[MS0] La₃GaO (R3̄m), S-for-O substitution, 1 in 7 (remark: doubtful: it includes the strain energy of another functional's geometry): substitutional energy = 3.37 eV
[DFT-PBEsol] HgZnSeTe (P4̄m2), Ga-for-Zn substitution (next to 4 Se), 1 in 8: substitutional energy = 0.71 eV
[DFT-r2SCAN] Hf₄ZnN₃ (P6₃/mmc), Cd-for-Zn substitution, 1 in 6: substitutional energy = 0.27 eV
[DFT-PBEsol] K₂Cu₂GeS₄ (P2/c), Si-for-Ge substitution, 1 in 4: substitutional energy = -1.00 eV
[AM05] Mg₅GaSn (P4/mmm), In-for-Ga substitution, 1 in 8 (remark: doubtful: it includes the strain energy of another functional's geometry): substitutional energy = 0.36 eV
[DFT-PBEsol] Y3Sc3In2N8 (Pm), Ge substituting for In (site 1 of 2), 1 in 4: substitutional energy = 0.87 eV
[DFT-HSE06] NbRh (P4/mmm), Ta-for-Rh substitution, 1 in 16 (remark: doubtful): substitutional energy = 1.26 eV
[r2SCAN+rVV10+SOC] Fr2AlSb2 (C2/c), Pb substituting for Al, 1 in 6 (remark: doubtful: it includes the strain energy of another functional's geometry): substitutional energy = 0.42 eV